Q: What does PBEsol ΔSCF on r²SCAN+rVV10 geometries give for a surface Hf atom (bonded to 5 O, and to 2 O of the adsorbate; 0.8 Å below the adsorbate-free surface's top heavy atom) beside reacted Si(OEt)4 (split into C6H15O3Si (on Hf and O) and C2H5O (on Hf)) on bare monoclinic HfO2(001) (coverage 0.95 per nm²) (remark: its lab check passed, but had no case like this; the surface is metastable, as it has a lower form; its calibration, in a metal, may not carry over; other products may be lower; less sure for a transition metal in a compound)?
A: The BE(Hf 4f7/2) relative to E_vac of the surface prior to adsorption (single-line experimental calibration) is 21.94 eV.